First-principles data

formula  symmetry  case  functional  result
wurtzite AlN  P63mc  Ga on Al's site next to a vacancy of N, charge -2, spin 1/2, about Cs symmetry  r2SCAN on HSE06 geometries  net spin on all the Al atoms 0.66 electrons; net spin on all the Ga atoms 0.05 electrons; net spin on all the N atoms 0.29 electrons
α-Al2O3  -  hydrogen–calcium complex (H(i)–Ca(Al)), charge state +1, total spin 1/2, approximate point group C1  r2SCAN on HSE06 geometries  net spin on all the Al atoms -0.01 electrons; net spin on all the Ca atoms 0.02 electrons; net spin on all the H atoms 0.00 electrons; net spin on all the O atoms 1.00 electrons